Computed values

PBEsol+SOC predicts that gamma-MoC [P-6m2] has an average DOS within approximately ±0.2 eV of the Fermi level of 0.217 states/eV per atom.
rSCAN gives Co3Cu [P-6m2] an average DOS within approximately ±0.2 eV of the Fermi level of 0.880 states/eV per atom, a mean magnitude of the group velocity on the Fermi surface of 3.046 10⁵ m/s, a spin polarization P close to the Fermi level of -69.68 % and a max. atomic spin moment m$_s$ of 1.794 μ_B.
DFT (LDA) gives Ba$_2$In$_5$Al$_3$ [No. 115] (at p = 1 GPa) (remark: doubtful) an average DOS within approximately ±0.2 eV of the Fermi level of 0.285 states/eV per atom.
rev-vdW-DF2 predicts that WPt4Cu3 [I4/mmm] has an average DOS within approximately ±0.2 eV of the Fermi level of 0.540 states/eV per atom.